DFT results

According to DFT-PBE, CuInSSe (space group R3m) ([11-20] axis strained uniaxially by +0.5%) has a unit-cell edge length c of 20.09 angstrom, a mass density of 5.104 g/cm³, a mean NN distance of 2.446 angstrom, a minimum first-shell distance around Se of 2.663 angstrom, a longest Se bond length in the first coordination shell of 2.667 angstrom and a mean transverse normal strain of -0.166 %.

At the SevenNet-l3i5+D3(BJ) (machine-learned potential) level, hexagonal germania shows an enthalpy of formation of -1.65 eV atom⁻¹. When it is measured, the formation enthalpy is -551 kJ/mol (hexagonal, 298 K).

At the DFT-r2SCAN level, Zn2HfSnO6 (space group R3) (under biaxial strain of +0.8% in the (10-10) plane) shows a harmonic mean of the directional hole effective masses of 2.751 m_e.

According to SevenNet-0 (machine-learned potential), YBi2 (space group Cmce) has a Voigt–Reuss–Hill shear modulus of 12.90 GPa, a Young's modulus (Voigt–Reuss–Hill average) of 35.84 GPa, a largest normal-mode wavenumber at the simulation cell's Brillouin-zone center of 97.15 cm⁻¹, a Poisson's ratio (Voigt–Reuss–Hill average) of 0.390, a longitudinal wave velocity of the polycrystalline aggregate of 2.794 km s⁻¹ and a polycrystalline shear wave velocity of 1.188 km s⁻¹.

At the DFT-PBE level, Mn3FeSb4 (space group P2/m) shows a mass density of 7.492 g/cm³, a mean NN distance of 2.689 angstrom, a cell parameter a of 5.473 angstrom, a b of 4.094 angstrom, a unit-cell edge length c of 7.001 angstrom and an interaxial angle β in the conventional cell of 90.07 deg.

At the r²SCAN+rVV10 level, NaLi2Sc3N3Cl3 (space group Cm) (under biaxial strain of +1.2% in the (010) plane) shows a ΔE vs. the undeformed cell of 1.867 meV per atom and an average of the two in-plane principal stresses (tension taken as positive) of 1.660 GPa.

According to SevenNet-0 (machine-learned potential), VO2 (vanadium dioxide) (space group P42/mnm) (in the unit cell of SnO2) (remark: without LO-TO splitting) has a highest phonon wavenumber at q = 0 (without LO–TO splitting) of 496 cm⁻¹. In the lab, unstrained VO2 (low-temperature phase, P21/c) shows a highest zone-centre phonon of 710 cm⁻¹ (infrared-active, E perpendicular to a_m, infrared spectroscopy).

According to DFT-r2SCAN, Sr6N2BiSb (space group Fm-3m) has a Voigt–Reuss–Hill shear modulus of 40.86 GPa, a Young's modulus (Voigt–Reuss–Hill average) of 95.92 GPa, an elastic stiffness constant C11 of 106.1 GPa, an elastic stiffness constant C12 of 20.45 GPa and an elastic stiffness constant C44 of 39.60 GPa.

At the LAK level, ordered Si0.5Ge2.5N4 (space group I-4) (under biaxial strain of +1.5% in the (001) plane) (remark: doubtful) shows a harmonic mean of the directional hole effective masses of 1.551 m_e.

According to optB86b-vdW, ordered SnS0.75Se0.5Te0.75 (space group Pm) (-3.6% [010] uniaxial strain, lateral dimensions fixed) (remark: doubtful: it includes the strain energy of another functional's geometry) has a ΔE vs. the undeformed cell of 13.67 meV per atom.

At the DFT-PBEsol level, FePdPt2 (space group Pmmm) shows an enthalpy of formation of -0.16 eV atom⁻¹.

According to DFT-r2SCAN, WRh3 (space group P63/mmc) has an electronic DOS in a window of about ±0.2 eV centered on the Fermi energy of 0.745 states/eV per atom.

At the SevenNet-l3i5 (machine-learned potential) level, HfTa3NbC5 (space group I4mm) (under biaxial strain of -1.5% in the (100) plane) shows a ΔE vs. the undeformed cell of 9.114 meV per atom and an average of the two in-plane principal stresses (tension taken as positive) of -8.596 GPa.

According to mBJ, Al2B2N3As (space group Pmm2) (at 8 GPa) has an electron effective mass m* of 0.30 m_e.

According to DFT-PBEsol, Ca6O4SeS (space group P-3m1) has an electron effective mass m* of 0.47 m_e.

According to DFT-r2SCAN, ordered SrHf0.5Ti0.5O3 (space group Pmm2) has an enthalpy of formation of -3.59 eV atom⁻¹.

According to DFT-PBEsol, Pb2SeSO6 (space group Pm) (under biaxial strain of +1% in the (010) plane) has a cell parameter a of 4.546 angstrom, a b of 5.370 angstrom, a unit-cell edge length c of 6.504 angstrom, a mass density of 6.777 g/cm³, a mean NN distance of 1.811 angstrom and a minimum first-shell distance around Pb of 2.519 angstrom.

According to DFT-PBE, Ni3Pd (space group Cmmm) (at 8 GPa) has a longest Ni bond length in the first coordination shell of 3.082 angstrom and a volume strain εV of -4.025 %.

According to vdW-DF-cx, PbSrRu2O6 (space group Fm-3m) (remark: doubtful: it includes the strain energy of another functional's geometry) has an enthalpy of formation of -1.52 eV atom⁻¹.

According to MACE-MPA-0 (machine-learned potential), MnSe (manganese(II) selenide) (space group R-3m) (under biaxial strain of -1% in the (0001) plane) has a ΔE vs. the undeformed cell of 1.201 meV per atom and an average of the two in-plane principal stresses (tension taken as positive) of -0.958 GPa.

According to rSCAN, TiHfCN (space group R3m) (remark: doubtful: it includes the strain energy of another functional's geometry) has an enthalpy of formation of -1.57 eV atom⁻¹.

According to DFT-PBEsol, ordered Sn0.5Ge1.5Pb (space group I-4m2) has a mass density of 6.802 g/cm³, a mean NN distance of 2.697 angstrom, a cell parameter a of 4.414 angstrom, a unit-cell edge length c of 18.82 angstrom and a mean distance d_avg of the 4 nearest atoms from the Pb site of 2.726 angstrom.

At the AM05 level, ordered ZnS0.5Se0.5 (space group P-4m2) shows a polycrystalline shear wave velocity of 2.408 km s⁻¹ and a Debye characteristic temperature from elastic data of 293.0 K.

At the PET-OMat-S (machine-learned potential) level, ordered Ta0.4Nb0.6N (space group P-6m2) (-2.25% equibiaxial strain in (0001), other strain components zero) (remark: without LO-TO splitting) shows a highest phonon wavenumber at q = 0 (without LO–TO splitting) of 679 cm⁻¹.